We ran DD-r2SCAN + one-dimensional multiphonon theory with HSE06 coupling on Sb incorporated on the Al sublattice (SbAl) in α-Al2O3 in #167 (net magnetization 0 μB (q = +2), 1 μB (q = +1)) (remark: one charge is never the lowest (negative U); from an extrapolated curve; other routes probably dominate; such values missed their lab check badly, and real capture can be far faster) and found that its direct nonradiative multiphonon electron capture cross section at T = 300 K, initial charge state +2 is 1.2e-18 cm².

We ran r2SCAN on Ru at the Σ7 symmetric tilt grain boundary of bcc Mo with boundary plane (321) and tilt axis [-111] (on a Mo site at a distance of 2.3 Å from the grain boundary plane, 1 solute atom per 0.93 nm² of boundary) (remark: this method missed its lab check) and found that its E_seg relative to a substitutional site in bulk Mo (negative if bound) is -0.21 eV.

When CH3F adsorbed on Si-terminated C54-TiSi2(111) is calculated with rev-vdW-DF2 (remark: this method missed its lab check), the E_ads (negative if bound) is -0.19 eV and the energy of formation from CH4(g), HF(g) and H2(g) is 0.92 eV.

We ran PBEsol on rescaled r2SCAN geometries on a freestanding 1.42 nm (111) film of Al3Sc in #221 (6-layer slab at 300 K, current in the [1-21] direction) (remark: not checked against measurements) and found that its ballistic Landauer conductance per unit width at μ − EF = -0.2 eV is 8.70 G₀/nm, its ballistic Landauer conductance per unit width at μ − EF = -0.1 eV is 7.30 G₀/nm, its ballistic Landauer conductance per unit width at μ − EF = +0.1 eV is 7.12 G₀/nm and its ballistic Landauer conductance per unit width at μ − EF = +0.2 eV is 6.69 G₀/nm.

We ran PBE0-D3(BJ)/SMD//B3LYP-D4 with 12 explicit outer waters on the aqueous half-reaction [Cu(H2NSO3)(H2O)5]⁺ + e⁻ ⇌ [Cu(H2NSO3)(H2O)3] + 2 H2O (ligand, in any protonation state: sulfamate) (remark: the method's mean absolute error on like measurements is 0.19 V) and found that its standard electrode potential relative to the standard hydrogen electrode (SHE) is 0.37 V.

When a substitutional Co atom (CoW) in W is calculated with r2SCAN, the local moment of the impurity atom is 1.9 Bohr magnetons and the change in total magnetic moment due to the defect is 2.4 Bohr magnetons.

When the reaction [C4H7O]* + HfCp(NMe2)3 → NMe2* + [C4H7O]Hf(C5H5)(NMe2)2* (HfCp(NMe2)3 = (cyclopentadienyl)tris(dimethylamido)hafnium) at a full inhibitor layer of butanal (bound by butanal → C4H7O* + ½ H2; 3.8 per nm²) on pristine Ru(0001) (cell footprint 1.57 nm²) is calculated with rev-vdW-DF2//r2SCAN+rVV10 (remark: not checked against measurements; an unconfirmed saddle), the energy of the transition state with respect to the separated reactants is 2.23 eV and the activation barrier from the adsorbed state is 2.81 eV.

We ran PBEsol on r2SCAN geometries on a single Mg atom inserted into an organosilicate glass network (SiCOH) with a 2:3 ratio of methyl groups to Si atoms (EF halfway between the valence and conduction band edges) (remark: not checked against measurements; the glass is a bond-switching model) and found that its preferred charge state is 2 e.

When slip along [0001] on the (11-20) plane of AuSn in #194 (interplanar spacing 2.18 Å at the slip plane) is calculated with LDA on r2SCAN geometries (remark: not checked against measurements), the unstable SFE with out-of-plane relaxation only is 570 mJ/m².

We ran a collision-limit estimate on CCSD(T)//PBE0-D3(BJ) on the gas-phase reaction BH2(SiH3) → BH2 + SiH3 (remark: not checked against measurements) and found that its log10 of an upper bound on the high-pressure rate constant in s⁻¹ at 200 °C is -21.8, its log10 of an upper bound on the high-pressure rate constant in s⁻¹ at 300 °C is -15.0 and its log10 of an upper bound on the high-pressure rate constant in s⁻¹ at 400 °C is -10.2.

We ran HSE06 on Si_S in free-standing monolayer 1T-HfS2 (remark: such sites, shapes and spins missed their lab check) and found that its Bader charge of the Si atom in charge state -2 is -1.16 e.

We ran ωB97M-V//ωB97X-D3(BJ) on the breakup of the free negative ion HfHF⁻ into HfH⁻ and F fragments (remark: not checked against measurements) and found that its reaction energy for dissociation at 0 K is 7.20 eV.

We ran r2SCAN+rVV10 on wz-Al0.75Sc0.25N with a cation-site La concentration of 8.33% (stress-free, Al32Sc12La4N48 SQS supercell, one configuration) and found that its clamped static relative permittivity perpendicular to the c axis is 10.83 and its ε∥(0) for E ∥ c at fixed strain is 14.72.

We ran binary-encounter-Bethe (BEB) theory on Hartree-Fock orbitals with an ωB97M-V threshold on gaseous SnClBr3 (name: tribromochlorotin) (remark: not checked against measurements) and found that its electron-impact ionization rate constant (Maxwellian EEDF, Te = 2 eV) is 3.2e-16 m³/s, its electron-impact ionization rate constant (Maxwellian EEDF, Te = 3 eV) is 3.2e-15 m³/s, its electron-impact ionization rate constant (Maxwellian EEDF, Te = 5 eV) is 2.4e-14 m³/s and its electron-impact ionization rate constant (Maxwellian EEDF, Te = 10 eV) is 1.3e-13 m³/s.

When the etch step *Ge + *OH + HF(g) → *Ge-F + H2O(g) (HF turning OH into H2O; once the site has reacted with 1 HF) on bare rutile-phase GeO2(110) slab (simulation cell with a 1.07 nm² cross-section parallel to the surface) is calculated with transition-state theory on RPBE//r2SCAN+rVV10 (remark: not checked against measurements; sensitive to the slab's thickness; the products lie above the transition state), the log10 r (r in s⁻¹ per free site) from the gas phase at 1 Torr, 600 °C is 1.7.

We ran scalar-relativistic r2SCAN on the Rb–Re pair (neutral atoms, isolated) (lowest-energy spin-unrestricted solution found) (remark: spin-contaminated, so the true ground state's may differ) and found that its number of excess majority-spin electrons at a distance of 1.6 Å is 0.00 and its number of excess majority-spin electrons at a distance of 1.8 Å is 0.00.

When Al on Zn's site in ZnInGaO4 in R3m (with the pure elements as reservoirs) is calculated with rev-vdW-DF2 with HSE06 band edges (remark: not checked against measurements), the formation energy with the Fermi level at midgap is -4.88 eV and the defect charge state q (EF at midgap) is 1 e.

When the aqueous cleavage of the Ga-O bond of [Ga(OH)3-OSi(OH)3]⁻ (a cluster model of a silicate of Ga) by HF (3 further explicit waters, etchant at 1 mol/L, a path on which the metal first binds the new group) is calculated with LC-ωPBE-D3(BJ)/SMD//B3LYP-D4 (remark: this method missed its lab check; includes the metal's uptake of water; the metal may hold too few waters; forms with a further bridge, which can be much lower, were left out), the G(reactant complex) − G(separated reactants) at 25 °C is -6.2 kJ mol⁻¹, the ΔG_TS1 relative to the sum of the isolated reactants (Ga–F bond making, T = 25 °C) is 23.2 kJ mol⁻¹, the Gibbs free energy at 25 °C of intermediate Int1 (after the metal binds a new ligand other than water, before bond cleavage) referenced to the infinitely separated reactants is -21.4 kJ mol⁻¹, the free energy of the second transition state (2 hydrogen transfers) with respect to the isolated reactants at 25 °C is 35.6 kJ mol⁻¹, the second-intermediate free energy referenced to the free reactants (bond not yet broken, entering group other than water bonded to the metal, 25 °C) is 9.9 kJ mol⁻¹ and the ΔGPC relative to isolated reactants (T = 25 °C) is -6.5 kJ mol⁻¹.

We ran PBEsol on rescaled r2SCAN geometries on one additional B atom incorporated in an amorphous Ta2N matrix (in one cell, at the most stable site, with nearby atoms Ta 2.30, Ta 2.33, Ta 2.36, Ta 2.43, Ta 2.44, Ta 2.47, Ta 2.49 Å away, without zero-point energy) (remark: not checked against measurements; a learned potential made the glass) and found that its solution energy at the most stable site (per atom, from α-rhombohedral B) is -1.62 eV.

We ran rev-vdW-DF2//r2SCAN+rVV10 on the etch step (*Ge)2SiF2 + HF(g) → (*Ge)SiF3 + *GeH (HF breaking the Si-Ge back bond; once the site has reacted with 1 F2) on Si0.5Ge0.5(100)-(2×1), with one F on each dimer atom (at a site where one Si atom starts bonded to F at 1.58, F at 1.59, Ge at 2.37, Ge at 2.37 Å, 1.22 nm² cell) (remark: not checked against measurements; one random arrangement of the alloy) and found that its ΔE_ads before reaction (negative if bound) is -0.45 eV and its reaction energy from the separated reactants to the product is -0.90 eV.

When gaseous SnF(NH2)2 (name: diamidofluorotin) is calculated with ωB97M-V without VV10//ωB97X-D3(BJ), the μ is 3.55 D.

We ran r2SCAN+rVV10//rev-vdW-DF2 on the surface reaction CH3N(C)CH2CNCH_ads → CH3N(C)CH2CNC_ads + H_ads on single-crystal Ni(111) (remark: the same calculation in rev-vdW-DF2 missed its lab check) and found that its forward barrier Ea,fwd, referenced to the adsorbed reactant is 0.49 eV.

We ran r2SCAN ΔSCF on a pair made of a missing La atom and the H interstitial (v_La–H_i) in rhombohedral LaAlO3 in #167 (charge -2, atom: O with 1 H at 0.97 Å, 2 Al at 1.99 Å and 3 La at 2.72 to 3.13 Å, 1.0 Å from the defect) (remark: such values missed their lab check) and found that its O 1s core-level binding energy shift from the defect-free crystal is 2.25 eV, its initial-state contribution to the O 1s core-level shift relative to the perfect crystal is 1.43 eV and its final-state contribution to the O 1s core-level shift relative to the perfect crystal is 0.82 eV.

We ran optB88-vdW//r2SCAN+rVV10 on the reaction [C2H5O]* + RuCp2 → C5H5* + [C2H5O]Ru(C5H5) (RuCp2 = bis(cyclopentadienyl)ruthenium) at a full inhibitor layer of ethanol (bound by EtOH → C2H5O* + ½ H2; 6.7 per nm²) on bare TiN(100) slab (cell footprint 1.78 nm²) (remark: not checked against measurements; from a constrained structure, not a true saddle) and found that its energy of the transition state with respect to the separated reactants is 6.44 eV and its activation barrier from the adsorbed state is 7.05 eV.